DFT results

A Ga atom (bonded to 4 O at 1.83 to 1.90 Å) in InGaZnO4 (amorphous, low density, 5.24 g/cm³) (defect-free, quenched sample 7) was studied in r²SCAN with semicore states (remark: such values missed their lab check; a learned potential made the glass), where its quadrupole coupling C_Q of ⁷¹Ga equals -17.7 MHz.